Simulation summary

Compound & Space group & Case & Method & ²⁷Al C_Q [MHz] & Asymmetry parameter η & N↑ − N↓ in the atom's Voronoi cell [electrons] & Integrated s spin density inside the atomic PAW sphere [electrons] & N_d↑ − N_d↓ in the atom's PAW sphere [electrons] \\
\hline
wurtzite AlN & P63mc & B on Al's site next to C on N's site, charge 0, spin 1/2, about C1 symmetry, nucleus: Al with 3 N at 1.87 to 1.90 Å and 1 C at 2.00 Å, 2.0 Å from the atom with the most spin & HSE06 hybrid DFT & 4.12 & 0.65 & 0.011 & -0.002 & 0.005 \\